Calculated properties

formula; symmetry; method; shear modulus (Hill average) [GPa]; Young's modulus (Hill average) [GPa]; Poisson's ratio (Hill average); longitudinal speed of sound in a polycrystal [km/s]; transverse speed of sound in a polycrystal [km/s]; elastic Debye temperature [K]
ZnHfO3; Cm; SevenNet-l3i5 (machine-learned potential); 42.34; 109.9; 0.298; 4.329; 2.323; 334.1